First-principles data

rhombohedral BaTiO3 [R3m], +4.5% biaxial strain in the (0001) plane
functional: PBEsol0
calculated minimum direct energy gap: 5.253 eV
lab value: unstrained BaTiO3 (tetragonal, P4mm): smallest direct gap 3.05 eV (single crystal, 298 K, from k^2 extrapolation, optical absorption edge)

ordered Sn$_{0.375}$Ge$_{0.625}$Se$_{0.875}$Te$_{0.125}$ [Pm, monoclinic]
functional: LDA
calculated minimum direct energy gap: 0.520 eV

gold sulfide (Au$_{2}$S$_{3}$) [Fdd2, orthorhombic]
functional: WC
remark: doubtful: the gap is so narrow that the bands may be crossed or inverted
calculated minimum direct energy gap: 0.067 eV

InBN2 [P3m1]
functional: HSE06@PBE
calculated minimum direct energy gap: 1.878 eV